Computed values

Q: What does DFT (r2SCAN) give for the (1 2 3) surface plane of tetragonal Mg2AlSbN4 (#82) (remark: may be polar)?
A: The specific surface energy is 2.3 J/m^2.

Q: What does r2SCAN+rVV10 give for the (20-3) surface of Te4S (C2)?
A: The specific surface energy is 0.3 J/m^2.

Task: estimate the r2SCAN+rVV10 result for the (30-31) surface plane of hexagonal cesium tantalum sulfide CsTaS3 (#194).
Answer: specific surface energy 0.2 J/m^2

Q: What does DFT (r2SCAN) give for the (1 1 1) surface plane of cubic Hf-Ir-Pt-Sn compound Hf4IrPt3Sn4 (#215)?
A: The specific surface energy is 1.7 J/m^2.

Q: What does DFT (r2SCAN) give for the (0 1 0) surface plane of orthorhombic scandium oxide Sc3O4 (#65)?
A: The specific surface energy is 1.0 J/m^2.

Task: estimate the DFT (r2SCAN) result for the (1 0 0) surface plane of orthorhombic Hf-Cu compound Hf7Cu10 (#64).
Answer: specific surface energy 2.1 J/m^2

Q: What does DFT (r2SCAN) give for the (3 0 2) surface plane of orthorhombic LiAl2Ti2NbO10 (#38)?
A: The specific surface energy is 1.2 J/m^2.

Task: estimate the DFT (r2SCAN) result for the (3 1 -1) surface plane of monoclinic yttrium thorium boride YThB5 (#15).
Answer: specific surface energy 1.5 J/m^2

Task: estimate the DFT (r2SCAN) result for the (0 1 0) surface plane of monoclinic ordered CsTa0.4Nb0.6O2F2 (#8).
Answer: specific surface energy 0.2 J/m^2

Q: What does DFT (r2SCAN) give for the (10-11) surface of W5B4C3 (P-6m2)?
A: The specific surface energy is 3.9 J/m^2.

Q: What does r2SCAN+rVV10 give for the (0 4 1) surface plane of orthorhombic yttrium molybdenum boride YMoB4 (#55)?
A: The specific surface energy is 2.8 J/m^2.

Task: estimate the r2SCAN+rVV10 result for the (21-30) surface of MgPo (P63mc).
Answer: specific surface energy 0.4 J/m^2

Q: What does DFT (r2SCAN) give for the (3 1 0) surface plane of monoclinic niobium technetium nickel boride Nb5TcNi2B6 (#8) (spin-restricted)?
A: The specific surface energy is 3.0 J/m^2.

Task: estimate the DFT (r2SCAN) result for the (1 0 1) surface plane of tetragonal SiAs12O20 (#82) (remark: perhaps lowered by a distortion).
Answer: specific surface energy 0.3 J/m^2

Q: What does DFT (r2SCAN) give for the (0001) surface plane of rhombohedral beryllium gallium fluoride Be2GaF7 (#148)?
A: The specific surface energy is 0.7 J/m^2.

Task: estimate the DFT (PBEsol) result for the (1 1 2) surface plane of tetragonal La5Ge3N (#130).
Answer: specific surface energy 0.9 J/m^2

Q: What does DFT (r2SCAN) give for the (1 0 0) surface plane of tetragonal lithium tantalum nitride LiTaN2 (#122) (remark: may be polar)?
A: The specific surface energy is 2.7 J/m^2.

Q: What does DFT (r2SCAN) give for the (1 3 0) surface plane of orthorhombic scandium tantalum carbide ScTa2C3 (#71)?
A: The specific surface energy is 1.6 J/m^2.

Q: What does DFT (r2SCAN) give for the (1 2 0) surface plane of orthorhombic magnesium gallium aluminum oxide MgGaAlO4 (#74)?
A: The specific surface energy is 1.5 J/m^2.

Q: What does r2SCAN+rVV10 give for the (0 0 1) surface plane of monoclinic bismuth molybdenum telluride Bi2Mo3Te3 (#11)?
A: The specific surface energy is 0.2 J/m^2.

Task: estimate the r2SCAN+rVV10 result for the (041) surface of YPdSi2 (Cmcm).
Answer: specific surface energy 1.4 J/m^2

Q: What does DFT (r2SCAN) give for the (110) surface of Cu6AgZn6 (I4/mmm)?
A: The specific surface energy is 1.3 J/m^2.

Q: What does r2SCAN+rVV10 give for the (0001) surface plane of rhombohedral thallium hafnium sulfide Tl3HfS2 (#160)?
A: The specific surface energy is 0.3 J/m^2.

Task: estimate the DFT (r2SCAN) result for the (110) surface of Co2NiPt (Cmcm).
Answer: specific surface energy 2.2 J/m^2

Task: estimate the r2SCAN+rVV10 result for the (2 1 1) surface plane of orthorhombic SiPF7 (#31).
Answer: specific surface energy 0.1 J/m^2

Q: What does DFT (r2SCAN) give for the (116) surface of LiGe (I41/amd)?
A: The specific surface energy is 0.2 J/m^2.

Q: What does DFT (r2SCAN) give for the (1 0 0) surface plane of monoclinic manganese iron germanide MnFeGe2 (#4)?
A: The specific surface energy is 1.1 J/m^2.

Q: What does DFT (r2SCAN) give for the (0 0 1) surface plane of tetragonal palladium tin silicide Pd5SnSi (#123)?
A: The specific surface energy is 1.4 J/m^2.

Q: What does r2SCAN+D4 give for the (0001) surface plane of rhombohedral Ta-W compound TaW6 (#166)?
A: The specific surface energy is 4.1 J/m^2.

Task: estimate the DFT (r2SCAN) result for the (10-14) surface plane of hexagonal Y-Ga-Al compound YGaAl (#194).
Answer: specific surface energy 1.2 J/m^2

Task: estimate the DFT (r2SCAN) result for the (11-21) surface of SrZn4Ge (P-6m2).
Answer: specific surface energy 0.7 J/m^2

Task: estimate the DFT (r2SCAN) result for the (1 1 0) surface plane of chalcopyrite MgSiN2 (#122).
Answer: specific surface energy 2.3 J/m^2